tetragonal CsB3S5 (#113) by DFT-PBE => volume 23.6 A^3/atom